Simulation summary

Q: What does r2SCAN give for tetragonal Ga<sub>4</sub>Cu<sub>3</sub>PtSr<sub>2</sub> (#115)?
A: The modulus of rigidity (G) is 27.9 GPa, the Young modulus is 74.3 GPa, the Poisson ratio is 0.33, the ρ<sub>calc</sub> is 7.35 g/cc, the inverse volume compressibility is 73.3 GPa and the universal elastic anisotropy (A<sub>U</sub>) is 1.1.